r2SCAN+rVV10 gives C$_{18}$H$_{14}$BrN$_{3}$O$_{2}$S in P$\bar{1}$, #2 a sulfur electric field gradient (V$_{zz}$) of 16.2 ×10²¹ V/m², an EFG asymmetry parameter η at the S site of 0.72, a magnitude of e²qQ/h at the S site of 27.1 MHz, a highest nuclear quadrupole resonance frequency of sulfur of 14.7 MHz, a bromine electric field gradient (V$_{zz}$) of 71.9 ×10²¹ V/m² and an EFG asymmetry parameter η at the Br site of 0.07. r2SCAN gives As$_{3}$Co$_{6}$MgP in P$\bar{6}$m2, #187 a magnesium electric field gradient (V$_{zz}$) of -0.28 ×10²¹ V/m², an EFG asymmetry parameter η at the Mg site of 0.61, a magnitude of e²qQ/h at the Mg site of 1.36 MHz, a highest nuclear quadrupole resonance frequency of magnesium of 0.383 MHz, an arsenic electric field gradient (V$_{zz}$) of -7.60 ×10²¹ V/m² and an EFG asymmetry parameter η at the As site of 0.83. r2SCAN+rVV10 predicts that monoclinic AgCl₆KZn₂ in C2/c has a zinc electric field gradient (V$_{zz}$) of 2.79 ×10²¹ V/m², an EFG asymmetry parameter η at the Zn site of 0.89, a magnitude of e²qQ/h at the Zn site of 8.22 MHz and a highest nuclear quadrupole resonance frequency of zinc of 2.21 MHz. r2SCAN predicts that AgCaIn in P$\bar{6}$2m, #189 has a calcium electric field gradient (V$_{zz}$) of -0.23 ×10²¹ V/m², an EFG asymmetry parameter η at the Ca site of 0.18, a magnitude of e²qQ/h at the Ca site of 0.231 MHz, a highest nuclear quadrupole resonance frequency of calcium of 0.049 MHz, an indium electric field gradient (V$_{zz}$) of -5.01 ×10²¹ V/m² and an EFG asymmetry parameter η at the In site of 0.03.